Calculated properties

We ran rev-vdW-DF2 on trigonal ZrMo₂S₃Te₃ [P3m1] (remark: doubtful) and found that its DOS within ~0.2 eV of EF is 0.391 states/eV per atom.
When monoclinic Co₈AgNiPt₂ [P2/m] (-1% [010] uniaxial strain) is calculated with GGA-PBEsol, the distance from silver to the furthest atom in its first coordination sphere is 2.735 Å and the average strain perpendicular to the loading direction is 0.424 %.